DFT results

crystal; symmetry; system; method; result
ferroelectric LiTaO3; R3c; Sn on Ta's site; DFT-r2SCAN; "dNN(Sn–O) at q = +1 1.99 Å; off-center distance of the Sn dopant, charge state +1 0.12 Å"
monoclinic ZrO₂; No. 14; tin dopant on a zirconium site; DD-RSH-CAM; "dNN(Sn–O) at q = 0 2.03 Å; off-center distance of the Sn dopant, charge state 0 0.06 Å; dNN(Sn–O) at q = -2 2.14 Å; off-center distance of the Sn dopant, charge state -2 0.16 Å"